| compound | system | theory | remark | indium-115 quadrupole coupling constant eQV_zz/h [MHz] |
|---|---|---|---|---|
| cubic diindium trioxide | Pd_In defect, charge 0, spin 1/2, on the In site with 6 O at a mean 2.18 Å, about Ci symmetry, nucleus: In with 6 O at 2.14 to 2.24 Å, 3.35 Å from the atom with the most spin, mean of 2 alike, the higher in axial coupling's size of 2 such | r2SCAN on HSE06 geometries | the sign means little, as η is near 1 | -71.1 |